Calculations on tetragonal Ni$_6$BP$_2$ (#139) with DFT (r2SCAN) yield a density of 7.18 g/cc, an energy above the convex hull of competing phases of 60 meV/atom, an energy of cohesion of 4.94 eV/atom and a DOS at the Fermi level of 0.57 per eV per atom.

With DFT (r2SCAN), we obtain for rhombohedral NaSr$_3$Be$_3$(BO$_3$)$_3$F$_4$ (#160) a formation energy of -3.2 eV/atom.